Simulation summary

polar Pca2₁ Hf0.5Zr0.5O2 containing Al on 6.25% of cation sites together with compensating O-site vacancies on 1.56% of O sites, (001)-oriented film at -1% epitaxial strain, biaxial, one Hf15Zr15Al2O63 special quasirandom structure, uniform switching through the Pbcm phase, oxygen ions passing through the cation planes / r2SCAN meta-GGA (remark: not checked against measurements) / polarization switching barrier 148.0 meV per formula unit / energy difference between the reversed and initial states at fixed dopant positions 13.1 meV per formula unit / spontaneous polarization Ps (half the switched charge along c) 72.6 μC/cm2
amorphous Ga-Zn-O with Ga:Zn = 2:1, Ga atom (neighbours O at 1.82, 1.85, 1.85 and 1.87 Å; nearest metal Ga at 3.03 Å; 2.55 Å from the defect) at interstitial H (charge 0; as H on metal; nearest metals Zn at 1.7 Å, Ga at 1.9 Å, Ga at 2.6 Å, Zn at 2.8 Å and Ga at 3.4 Å) / HSE06 on r2SCAN geometries (remark: a learned potential made the glass; the structure isn't a minimum in HSE06; this form is never the stable one in HSE06) / s-projected atomic spin population (PAW sphere) -0.002 electrons / on-site p spin magnetisation within the PAW radius -0.003 electrons / nd↑ − nd↓ in the atom's PAW sphere -0.001 electrons
cubic diamond (carbon), substitutional aluminum atom, M_tot = 1 μ_B at q = 0, M_tot = 0 μ_B at q = -1 / DD-r2SCAN (remark: such values missed their lab check) / PL band width W(0 K) for electron capture by the 0 state 0.43 eV
Tl (Fm-3m), r2SCAN structure / r2SCAN+SOC (remark: the lattice has imaginary phonons at 295 K in one or more functionals) / mean Fermi velocity vF 12.6 ×10⁵ m/s
perovskite PbTiO3, (001) film at +2% biaxial strain, space group Amm2 / DD-PBE0 on r2SCAN+rVV10 geometries (remark: not checked against measurements) / calculated band-gap energy 3.16 eV
isolated neutral Al–Rh diatomic system, most stable electronic state found, E = 0 for the dissociated atoms / scalar-relativistic PBE0 (remark: not checked against measurements) / energy relative to the separated atoms at R = 0.2 Å 10602.3 eV / energy relative to the separated atoms at R = 0.25 Å 6496.9 eV / energy relative to the separated atoms at R = 0.3 Å 4258.1 eV / energy relative to the separated atoms at R = 0.35 Å 2957.3 eV / energy relative to the separated atoms at R = 0.4 Å 2120.3 eV / energy relative to the separated atoms at R = 0.45 Å 1522.7 eV
amorphous InGaZnO4 with 6.9 OH groups per square nanometer, reaction O-Mg(C5H5)* + H2O → O-Mg(OH)* + CpH (co-reactant's ligand exchange; following O-H* + MgCp2 → O-Mg(C5H5)* + CpH; the grafted Mg is bonded to one O and one OH of the surface), in-plane supercell area 1.16 nm² / transition-state theory on r2SCAN+rVV10 (remark: this method missed its lab check on barriers; one patch of a glass that a learned potential made; the products lie above the transition state) / lg(r/s⁻¹) per free surface site, gas → TS, 1 Torr, 400 °C 4.8 / log k (base 10, s⁻¹) referenced to the adsorbed state, T = 100 °C 4.1 / log k (base 10, s⁻¹) referenced to the adsorbed state, T = 200 °C 6.0 / log k (base 10, s⁻¹) referenced to the adsorbed state, T = 300 °C 7.3 / log k (base 10, s⁻¹) referenced to the adsorbed state, T = 400 °C 8.2
gaseous AlCl(OSiMe3), name: chloro(trimethylsiloxo)aluminium / ωB97M-V without VV10//ωB97X-D3(BJ) / electric dipole moment 1.25 D